TaYEu₂O₇ (#63)
functional: r2SCAN shifted to the HSE06 gap
long-wavelength index of refraction: 1.99
electronic part of the relative permittivity (εel): 3.98
index of refraction n for 589 nm light: 2.04
optical anisotropy Δn in the long-wavelength limit: 0.110
refractive-index anisotropy at 589 nm: 0.134
Vd: 27